First-principles data

[GGA-PBEsol] AlGaIn2N4 in P-42m, neutral Ga-site vacancy, 32-atom cell: total spin moment ms of the cell = 3 μ_B, largest local spin magnetic moment μ_spin = 0.450 μ_B
[LDA] GeO3Sn in P21/c, Al-for-Ge substitution, 1 in 8 (remark: doubtful: the moment doesn't fit the electron count, so bands are partly filled on this k-mesh): total spin moment ms of the cell = 0.635 μ_B, largest local spin magnetic moment μ_spin = 0.114 μ_B
[LDA] MnSb4Se7 in C2/m, neutral Cu interstitial, 36-atom cell (remark: not the ground state; doubtful: the moment doesn't fit the electron count, so bands are partly filled on this k-mesh): total spin moment ms of the cell = 14.49 μ_B, largest local spin magnetic moment μ_spin = 4.633 μ_B
[HSE06] LaCu3O4 in Pm-3n, Fe substituting for Cu, 1 in 12: total spin moment ms of the cell = 0.906 μ_B, largest local spin magnetic moment μ_spin = 3.282 μ_B
[GGA-PBEsol] monoclinic InVO4 in C2/m, Nb substituting for In (site 2 of 2), 1 in 4: total spin moment ms of the cell = 2 μ_B, largest local spin magnetic moment μ_spin = 0.383 μ_B
[AM05] 15R-SiC in R3m, Mg substituting for Si (site 4 of 5), 1 in 35: total spin moment ms of the cell = 1.943 μ_B, largest local spin magnetic moment μ_spin = 0.194 μ_B
[GGA-PBEsol] vacancy-ordered double perovskite Br6Rb2Ti, neutral interstitial Br, 36-atom cell (remark: doubtful): total spin moment ms of the cell = 0.000 μ_B, largest local spin magnetic moment μ_spin = 0.120 μ_B
[GGA-PBEsol] Ga3InSSe3, Fe-for-Ga substitution (next to 1 In, 1 S and 2 Se) in a sheet, 1 in 12: total spin moment ms of the cell = 3 μ_B, largest local spin magnetic moment μ_spin = 2.558 μ_B